With BEEF-vdW, we obtain for Zr4Sc2C3 (C2/m, monoclinic) a volume of 17.3 Å³/atom.